Formula; System; Theory; Remark; O 1s binding energy shift in the initial-state approximation, relative to the O mean in the pristine film [eV]; Defect-induced initial-state shift in the O 1s binding energy of the same atom [eV]
a-In–Ga–Zn–O with cation ratio In:Ga:Zn = 3:1:2; "O atom (bonded to 1 Ga and 2 Zn; to 1 Ga and 3 Zn without the defect; 2.60 Å from the defect) at an O vacancy (charge +2; the missing O was bonded to 1 In, 1 Ga and 2 Zn; nearest metals Zn at 2.0 Å, Zn at 2.3 Å, In at 2.6 Å, Ga at 2.6 Å and In at 3.3 Å)"; r²SCAN; "not checked against measurements; a learned potential made the glass; without the cell's charged background, about 0.2 eV higher per unit of positive charge; with the core hole its sign may differ"; 0.64; 0.35
amorphous InGaZnO4 of low density (5.53 g/cm³); "O atom (bonded to 3 Ga; 2.83 Å from the defect) at interstitial H (charge +1; as a hydroxyl; nearest metals Ga at 2.4 Å, In at 2.7 Å, Ga at 2.8 Å, Zn at 2.9 Å and In at 3.5 Å)"; r²SCAN; "not checked against measurements; a learned potential made the glass; without the cell's charged background, about 0.2 eV higher per unit of positive charge; with the core hole its sign may differ"; 0.37; -0.03